Computed values

[rev-vdW-DF2] β-Si₃N₄(0001) with 6.0 NH₂/nm² and 6.0 NH/nm², band of the N-H stretch of hydrogen-bonded NH bonded to two Si (one mode per cell) at the reacting site after the step Ru(chd)(CO)3 → Ru(chd)(CO)2* + CO (chd = 1,3-cyclohexadiene), 1.5 nm² cell (remark: the product may have lower forms): d_avg of the bonds involved in the stretching mode = 1.023 Å
[r²SCAN+rVV10] dimerized Si(100) slab (2×1 reconstruction, one terminal H per dimer atom), band of the C-N stretch of N bonded to C and Mo (mixed with the rock of CH3 bonded to C; skeletal bend at C bonded to three C and N; the 2nd highest in wavenumber of 3 such; one mode per cell) at the reacting site after the step Si-H* + Mo(NtBu)2(NMe2)2 → Si-Mo(NtBu)2(NMe2)* + HNMe2, 1.2 nm² cell (remark: the product may have lower forms): d_avg of the bonds involved in the stretching mode = 1.447 Å, Cartesian IFC between the bonded atoms in the bond direction = 14.9 eV/Å², contribution of the assigned motion to the band = 39 %
[r²SCAN+rVV10] α-cristobalite SiO2(101) with 4.9 single silanols per nm², band of the Si-O stretch of OH bonded to Mg and Si (3 modes per cell) at the reacting site after the step Mg-O-H* + HfCl4 → Mg-O-HfCl3* + HCl (earlier: MgCp2 binds at O-H and loses Cp as CpH, then H2O replaces the grafted group's Cp with OH, releasing CpH), 1.6 nm² cell (remark: the product may have lower forms): d_avg of the bonds involved in the stretching mode = 1.648 Å, Cartesian IFC between the bonded atoms in the bond direction = 23.4 eV/Å², contribution of the assigned motion to the band = 47 %
[rev-vdW-DF2] Ru(0001), with a quarter layer of O in hcp hollows (2×2), band of the antisymmetric Ru-O stretch of O bonded to C and three Ru (one mode per cell) at the reacting site after the step MeOH → OMe* + H* (MeOH dissociates at a bond to H), 1.0 nm² cell (remark: the product may have lower forms): d_avg of the bonds involved in the stretching mode = 2.142 Å
[PBEsol] adsorbate-free Ir(111), band of the antisymmetric N-C stretch of CH3 bonded to N (mixed with the rock of CH3 bonded to N; the higher in wavenumber of 2 such; one mode per cell) at the reacting site before the step SiMe3* → SiMe2* + Me* (earlier: SiMe3(NMe2) dissociates at its bond to NMe2), 1.0 nm² cell: d_avg of the bonds involved in the stretching mode = 1.464 Å